Simulation summary

crystal  system  method  remark  ΔG_TS1 referenced to the separate reactants (B–O bond making and H transfer, T = 25 °C) [kJ mol⁻¹]
cleavage of the B–O bond in the borosilicate glass model cluster BF2–OSi(OH)3 by aqueous F⁻  3 extra explicit H2O, [etchant] = 1 M, associative pathway  PBE0-D3(BJ)/SMD//B3LYP-D4  this method missed its lab check; no saddle was found, so a constrained structure stands in for it  5.5